Calculated properties

formula  space group  functional  result
TiMoFe2  P4/mmm  EAM (force field)  elastic constant C44 96.76 GPa; Poisson's ratio νH in the Hill approximation 0.302; polycrystalline longitudinal sound velocity 5.888 km s⁻¹; shear sound speed (polycrystalline) 3.134 km s⁻¹; Debye temperature derived from elastic moduli 434.8 K
HfCoNiSi2  I-4m2, tetragonal  PET-OMat-S (machine-learned potential)  elastic constant C44 96.47 GPa
Ni2Al5  R-3m  EAM (force field)  elastic constant C44 51.78 GPa; Poisson's ratio νH in the Hill approximation 0.314; polycrystalline longitudinal sound velocity 6.494 km s⁻¹; shear sound speed (polycrystalline) 3.380 km s⁻¹; Debye temperature derived from elastic moduli 469.0 K
Na2TaNbS6  R3  PET-OMat-S (machine-learned potential)  elastic constant C44 9.97 GPa; maximum zone-centre phonon frequency ω_max of the modelled cell 395.9 cm^-1; Poisson's ratio νH in the Hill approximation 0.327; polycrystalline longitudinal sound velocity 3.843 km s⁻¹; shear sound speed (polycrystalline) 1.949 km s⁻¹; Debye temperature derived from elastic moduli 227.5 K
TaW2N3  P-62m, hexagonal  PET-OMat-S (machine-learned potential)  elastic constant C44 127.8 GPa
SnSi2Ge3  P3m1, trigonal  DFT-PBEsol  elastic constant C44 39.84 GPa
Fe2Co3Ni3  P-4m2, tetragonal  EAM (force field)  elastic constant C44 107.3 GPa
CuAlNCl  P3m1  SevenNet-l3i5+D3(BJ) (machine-learned potential)  elastic constant C44 28.23 GPa; Poisson's ratio νH in the Hill approximation 0.338; polycrystalline longitudinal sound velocity 6.697 km s⁻¹; shear sound speed (polycrystalline) 3.316 km s⁻¹; Debye temperature derived from elastic moduli 463.5 K
CuBiO3  R-3c  MACE-MPA-0 (machine-learned potential)  elastic constant C44 43.49 GPa; maximum zone-centre phonon frequency ω_max of the modelled cell 479.4 cm^-1; Poisson's ratio νH in the Hill approximation 0.313; polycrystalline longitudinal sound velocity 4.072 km s⁻¹; shear sound speed (polycrystalline) 2.126 km s⁻¹; Debye temperature derived from elastic moduli 291.6 K
ordered CdS0.4Se0.2Te0.4  R3m, rhombohedral  DFT-PBEsol  elastic constant C44 12.43 GPa; Poisson's ratio νH in the Hill approximation 0.364; polycrystalline longitudinal sound velocity 3.547 km s⁻¹; shear sound speed (polycrystalline) 1.639 km s⁻¹; Debye temperature derived from elastic moduli 178.8 K
ordered Cd0.75Hg0.25S0.25Se0.75  R3m, rhombohedral  Stillinger-Weber (force field)  elastic constant C44 27.37 GPa; maximum zone-centre phonon frequency ω_max of the modelled cell 345.4 cm^-1; Poisson's ratio νH in the Hill approximation 0.272; polycrystalline longitudinal sound velocity 3.917 km s⁻¹; shear sound speed (polycrystalline) 2.192 km s⁻¹; Debye temperature derived from elastic moduli 242.0 K
WSiC2  P3m1, trigonal  PET-OMat-S (machine-learned potential)  elastic constant C44 63.91 GPa
ordered GaP0.25As0.5Sb0.25  P-42m, tetragonal  DFT-PBEsol  elastic constant C44 51.19 GPa; Poisson's ratio νH in the Hill approximation 0.246; estimated Vickers hardness (empirical correlation) 6.138 GPa; polycrystalline longitudinal sound velocity 4.837 km s⁻¹; shear sound speed (polycrystalline) 2.806 km s⁻¹; Debye temperature derived from elastic moduli 324.2 K
Mg6TeSeO12  R-3, rhombohedral  DFT-PBEsol  elastic constant C44 79.56 GPa; maximum zone-centre phonon frequency ω_max of the modelled cell 778.1 cm^-1; ΔH_mix relative to Mg3TeO6 (R-3) and Mg3SeO6 (R-3) 8.923 meV per atom; Poisson's ratio νH in the Hill approximation 0.266; polycrystalline longitudinal sound velocity 7.458 km s⁻¹; shear sound speed (polycrystalline) 4.213 km s⁻¹
TiTaC  R3m, rhombohedral  PET-OMat-S (machine-learned potential)  elastic constant C44 24.19 GPa; Poisson's ratio νH in the Hill approximation 0.371
Lu2Pt2BiSb  R3m, rhombohedral  PET-OMAD-S (machine-learned potential)  elastic constant C44 49.15 GPa; Poisson's ratio νH in the Hill approximation 0.290; polycrystalline longitudinal sound velocity 3.595 km s⁻¹; shear sound speed (polycrystalline) 1.956 km s⁻¹; Debye temperature derived from elastic moduli 227.8 K